DFT results

Q: What does r²SCAN give for HgMg4SeTe4 in Imm2?
A: The hole mass (harmonic mean over directions) is 0.427 m_e and the highest zone-centre vibration of the computed cell is 284.4 cm⁻¹.

Q: What does PBEsol+U give for BrSbZn2 in I-42d (remark: doubtful)?
A: The hole mass (harmonic mean over directions) is 2.612 m_e.